monoclinic PbCO2Cl (space group C2/m)
functional: PBEsol
volume per atom: 16 Å3/atom